Er3Cu3Sb4 in I-43d, elements: Cu and Er; DFT-r2SCAN (remark: another defect is cheaper); energy of the cheapest swap of Cu and Er: 6.26 eV